First-principles data

gas-phase reaction Al(CH$_{3}$O)$_{2}$F + CH$_{3}$OH → Al(CH$_{3}$O)$_{3}$ + HF; collision-limit rate theory on ωB97M-V//ωB97X-D3(BJ) (remark: this method missed its lab check on rates; no saddle was found, and the real rate may be far lower); decadic logarithm of an upper limit on the probability that a collision results in reaction at 100 °C in the high-pressure limit: -8.0; decadic logarithm of an upper limit on the probability that a collision results in reaction at 200 °C in the high-pressure limit: -6.7; decadic logarithm of an upper limit on the probability that a collision results in reaction at 300 °C in the high-pressure limit: -5.8; decadic logarithm of an upper limit on the probability that a collision results in reaction at 400 °C in the high-pressure limit: -5.2